DFT results

## Nb₉O₈N in P4/mmm
r2SCAN results
ΔEf: -2.10 eV/atom

## Pa3SnN4 in P4/mmm
r2SCAN results
ΔEf: -1.74 eV/atom

## HfTi₃Ir₄GeSb₃ in R3m
r2SCAN results
ΔEf: -0.89 eV/atom

## GeNbOI4F in C2
r2SCAN+D4 results
ΔEf: -1.20 eV/atom

## K₅OCl in C2/c
r2SCAN+rVV10 results
ΔEf: -1.10 eV/atom

## Cu₂Zn₂SiS₂Cl₂ in I4̄m2
HSE06 results
ΔEf: -0.61 eV/atom

## K₂Ag₂US₄ in C2/m
r2SCAN results
ΔEf: -1.24 eV/atom

## Ta₃Be₂GaC in Fd3̄m
r2SCAN results
ΔEf: -0.42 eV/atom

## TiV₂O₄ in Fd3̄m
r2SCAN+U results
ΔEf: -2.69 eV/atom

## NO2F in Cc
r2SCAN+rVV10 results
ΔEf: -0.54 eV/atom

## LiNbTcN₃ in Pnma, no spin
r2SCAN results
ΔEf: -0.80 eV/atom

## BeP₂ in I4₁/a
r2SCAN results
ΔEf: -0.40 eV/atom